Computed values

crystal & system & functional & remark & result \\
\hline
rhodium & r2SCAN structure & DFT (r2SCAN) & - & mean Fermi velocity 6.99 ×10⁵ m/s \\
amorphous HfO2 with 6.7 OH per nm² & reaction [C4H4N]* + HfCl4 → Cl* + [C4H4N]HfCl3 at a full inhibitor layer of pyrrole (bound by pyrrole + OH* → C4H4N* + H2O; 3.3 per nm²), less one molecule per cell,, 1.19 nm² cell & HSE06-D3(BJ)//r2SCAN+rVV10 & not checked against measurements; from a constrained structure, not a true saddle; one patch of a glass that a learned potential made; the products lie above the transition state & transition-state energy (relative to the separated reactants) -1.07 eV \\